DFT results

1. wurtzite ZnO in P63mc, C on Zn's site, charge +2, C relaxed off the site: r²SCAN C–O distance for the 3 nearest O atoms among the neighbors of C and of its initial site 1.31 angstrom, interatomic distance between C and the 4th nearest of the oxygen atoms neighboring it or its starting position 2.63 angstrom
2. electron-induced loss of a singly charged iodine cation from gas-phase ReI2 leaving neutral ReI and 2 free electrons: ωB97M-V//ωB97X-D3(BJ) (remark: not checked against measurements; includes a large, rough spin-orbit shift; a ground state's spin is unsure) reaction threshold energy from thermochemistry at 0 K 13.68 eV